DFT results

Within RPBE on rescaled r2SCAN geometries, a free-standing 0.62 nm thick (010) film of TiSi2 [Fddd] (with a the shortest axis and c the longest, 9 atomic layers, both faces Si-terminated and cut 0.72 Å above the next Ti layer, 300 K, current along [100]) (remark: not checked against measurements) is found to have a ballistic-limit G/W of 3.98 G₀/nm, a ballistic conductance per unit area of 0.494 ×10¹⁵ S/m², a ballistic conductance per area normalized to the bulk value of 0.747 and a conductivity ratio σ/σ_bulk assuming equal, constant relaxation times of 0.468.
A substrate-free layer, 0.61 nm thick, parallel to the (100) plane of ScAl3 [Pm-3m, No. 221] (3 atomic layers, Al-terminated on both sides, T = 300 K, transport along [010]) was studied in RPBE on rescaled r2SCAN geometries (remark: not checked against measurements), where its ballistic conductance per unit width for a Fermi level shift of -0.2 eV equals 8.21 G₀/nm, its ballistic conductance per unit width for a Fermi level shift of -0.1 eV equals 7.34 G₀/nm, its ballistic conductance per unit width for a Fermi level shift of +0.1 eV equals 4.45 G₀/nm and its ballistic conductance per unit width for a Fermi level shift of +0.2 eV equals 4.05 G₀/nm.